Relaxed structures from a DFT study of the aqueous cleavage of the In-O bond of In(OH)2(H2O)-OIn(OH)2(H2O) (a cluster model of In2O3) by H2SO4; 3 further explicit waters, its parts already together

They can include metastable forms and fragments. Learned potentials proposed many of the starting structures.

The products' complex (16 H, 2 In, 14 O and 1 S atoms, singlet), relaxed in B3LYP-D4 in a continuum of water:
33
pbc="F F F"
O 2.33 -0.087 1.249
In 2.524 0.38 -0.76
O 4.317 0.672 -1.698
O 2.178 -1.823 -1.184
O 0.908 0.536 -2.254
In -1.413 -1.195 0.338
O -3.141 -0.162 -0.769
O 0.39 -1.739 1.535
O -0.379 -1.538 -1.486
O -2.332 2.355 -0.325
S -1.224 2.172 0.64
O -0.197 3.219 0.469
O -1.738 2.152 2.027
O -0.561 0.841 0.356
O -2.308 -0.462 2.328
O -2.484 -2.937 0.679
O 2.183 2.582 -0.5
H -4.01 -0.348 -0.376
H 4.716 -0.185 -1.915
H 1.174 -1.921 -1.285
H 2.433 -2.375 -0.427
H -3.006 0.822 -0.694
H 1.16 -1.061 1.458
H 0.248 -0.223 -2.061
H -3.26 -0.635 2.41
H 0.197 -1.832 2.481
H 2.169 0.719 1.764
H -2.197 0.524 2.387
H 0.409 1.367 -2.188
H -2.331 -3.553 -0.053
H -0.889 -2.079 -2.106
H 1.287 2.817 -0.116
H 2.843 2.998 0.079

The reactants' complex (16 H, 2 In, 14 O and 1 S atoms, singlet), relaxed in B3LYP-D4 in a continuum of water:
33
pbc="F F F"
O 2.378 0.667 -1.68
In 0.412 0.582 -2.356
O -0.321 0.87 -4.241
O 0.525 -1.667 -2.739
O -0.676 0.038 -0.638
In 0.147 -1.267 0.84
O 2.3 -0.986 0.28
O 0.895 -2.684 2.447
O -0.135 -2.844 -0.509
O -2.656 1.319 2.175
S -1.986 2.509 1.572
O -2.701 3.742 1.919
O -0.574 2.566 2.061
O -1.96 2.325 0.081
O 0.686 0.306 2.324
O -1.806 -1.166 1.929
O -0.011 2.771 -1.71
H 2.704 -1.821 -0.007
H -0.528 1.81 -4.359
H -0.075 -1.959 -3.444
H 0.268 -2.196 -1.904
H 2.399 -0.336 -0.514
H 0.74 -2.366 3.353
H 0.414 -3.611 -0.288
H 0.199 1.189 2.216
H 0.49 -3.567 2.407
H 2.998 0.379 -2.367
H 1.633 0.514 2.285
H -2.506 -1.66 1.472
H -2.137 -0.215 2.001
H -1.195 0.805 -0.297
H -0.697 2.762 -0.986
H 0.776 3.189 -1.324
